Calculated properties

Task: estimate the ωB97M-V/SMD//B3LYP-D4 result for the second transition state in the aqueous cleavage of the Si-O bond of SiF3-OZr(OH)3 (a cluster model of a silicate of Zr) by water (3 further explicit waters, in pure water, associative path; at this point: 2 H transfers).
Answer: Wiberg bond order (WBO) of the silicon–oxygen bond to the leaving group 0.70, IAO atomic charge at the Si centre 1.98 e and IAO atomic charge on the departing O atom -0.96 e

Q: What does harmonic transition-state theory on optB88-vdW//rev-vdW-DF2 give for the reaction AlH3(N(CH3)3)* → AlH3* + N(CH3)3* on Mo(110) precovered with 10.7 F per nm² (slab cell with a surface area of 1.12 nm²) (remark: the same calculation in rev-vdW-DF2 missed its lab check on clean surfaces' barriers; the layer rearranges into a higher form than its reference, and a lower one may exist; an adsorbed state may be short-lived; it may split as it lands; the layer has a lower arrangement that the search missed; the barrier may be too high, as the path starts above the reactants' lowest state; only an estimate, as no saddle converged; may be too fast, as any rise to the separated fragments isn't counted)?
A: The log10 k_fwd (s⁻¹) at 200 °C is -5.6, the log10 k_fwd (s⁻¹) at 300 °C is -2.2 and the log10 k_fwd (s⁻¹) at 400 °C is 0.1.